Calculated properties

We ran PBEsol ΔSCF on r²SCAN+rVV10 geometries on a C atom (bonded to 3 H and In; one of 3 alike) of intact adsorbed InMe3 on a-Si3N4 with 4.3 NH2/nm² and 4.3 NH/nm² (coverage = 0.86/nm2) (remark: its lab check passed, but had no case like this; one small patch, and a learned potential made the glass; the surface is metastable, as it has a lower form; at best metastable, as a reacted form is lower) and found that its core-level C 1s binding energy (from the vacuum level of the adsorbate-free surface, calibrated to one measured line) is 287.42 eV.
We ran RPBE//r²SCAN+rVV10 on the reaction Hf* + 4 F* + H2(g) → Hf vacancy + HfHF3(g) + HF(g) at a top Hf atom (originally bonded to 5 F and 1 O) on amorphous HfO2 with 6.7 F per nm² (1.19 nm² cell) (remark: r2SCAN+rVV10 missed its lab check on which materials etch; one patch of a glass that a learned potential made; the surface is metastable, as it has a lower form) and found that its overall reaction energy per atom removed is 3.50 eV.
We ran HSE06-D3//r²SCAN+rVV10 on B2H6* on hexagonal La2O3(0001) hydroxylated to 10.0 OH per nm² (associative (non-dissociative) adsorption at 0.83 nm⁻²) (remark: not checked against measurements; one of several forms of this termination; the surface is metastable, as it has a lower form; at best metastable, as a reacted form is lower in r2SCAN+rVV10) and found that its adsorption energy (negative if bound) is -0.44 eV.
When the gas-phase dissociative electron attachment e⁻ + N2H → NH⁻ + N (parent molecule: diazenyl radical) is calculated with PBE0-D3(BJ)//ωB97X-D3(BJ) (remark: not checked against measurements; the neutral has a lower form), the thermochemical threshold energy at 0 K is 5.81 eV.
When the reaction HfCp(OMe)3 → Hf(C5H5)(OMe)2* + OMe* (HfCp(OMe)3 = (cyclopentadienyl)trimethoxohafnium) at a full inhibitor layer of (dimethylamino)trimethylsilane (bound by SiMe3(NMe2) → SiC5H14N* + ½ H2; 2.0 per nm²) on bare W(110) (1.48 nm² cell, gas at 10 Pa) is calculated with transition-state theory on r²SCAN+rVV10 (remark: not checked against measurements; from a constrained structure, not a true saddle; its electronic state is in doubt; the inhibitors move aside, over an unknown barrier; with estimated vibrations), the log10 of the prefactor of the reaction from the adsorbed state in s⁻¹ (250 °C) is 8.2 and the log10 of the rate constant of the reaction from the adsorbed state in s⁻¹ (250 °C) is -11.1.
We ran r²SCAN on r²SCAN+rVV10 geometries on a C atom (in a molecule with no bond to the surface; bonded to H, O and C) of intact adsorbed MeCHO on amorphous SiO2 with 4.1 OH groups/nm² (coverage = 0.69/nm2) (remark: one small patch, and a learned potential made the glass; the surface is metastable, as it has a lower form; at best metastable, as a reacted form is lower) and found that its Bader charge of C (ground state) is 0.91 e.
We ran CCSD(T)//ωB97X-D3(BJ) on gaseous MoOF3 (name: trifluorooxomolybdenum) (remark: not checked against measurements; a large triples correction) and found that its vertical ionization energy is 9.65 eV.
When CH3O adsorbed on Si-terminated Mo5Si3(110) is calculated with optB88-vdW//rev-vdW-DF2 (remark: the same calculation in rev-vdW-DF2 missed its lab check), the formation energy (against CH4(g), H2O(g) and H2(g)) is -0.21 eV.
We ran ωB97X-D3(BJ) on gaseous Zn(NH2) (name: amidozinc) and found that its Zn-N distance is 1.881 Å.
When the aqueous cleavage of the Si-Si bond of SiH2(OH)-SiH2CH3 (a cluster model of carbon-doped silicon) by OH⁻ (explicit solvation by 3 further H2O, 1 mol dm⁻³ etchant, by an associative mechanism) is calculated with B3LYP-D4/C-PCM (remark: this method missed its lab check), the Gibbs energy rise at 25 °C (between the two points that set ωB97M-V's barrier) is 84.2 kJ/mol.
We ran r²SCAN+rVV10 on polar orthorhombic (Pca21) Hf0.5Zr0.5O2 with C on 6.25% of the cation sites (stress-free, one quasi-random Hf15Zr15C2O64 cell, single domain, axis 1 the long one and 3 along the polarization as counted from fluorite) and found that its clamped-ion piezoelectric constant e33 is 0.56 C/m², its internal-strain part of the piezoelectric constant e33 is -1.34 C/m² and its clamped-ion elastic constant C33 is 455 GPa.
We ran r²SCAN+rVV10//rev-vdW-DF2 on cyclo[CH2CH2CH2CH2CH] adsorbed on Mo/N-terminated β-Mo2N(001) (remark: the same calculation in rev-vdW-DF2 missed its lab check) and found that its formation energy (against CH4(g) and H2(g)) is 3.40 eV.